Simulation summary

optB88-vdW//PBE0-D3(BJ) gives the gas-phase reaction Al(dmap)Cl2 → Al(CH3NCH2CH(CH3)O)Cl2 + CH3 (dmap: 1-dimethylamino-2-propoxide) (remark: not checked against measurements) a reaction enthalpy ΔrH at T = 298 K of 303.0 kJ/mol.